DFT results

## α-Ti [P63/mmc], neutral C interstitial, 36-atom cell, from the pure elements
MACE-MPA-0 (machine-learned potential) results
formation energy: -1.61 eV

## In3Al2As5 [R3m], neutral In-on-Al antisite (site 1 of 2), 40-atom cell, from the pure elements
DFT (LDA) results
remark: doubtful: it includes the strain energy of another functional's geometry
formation energy: 0.31 eV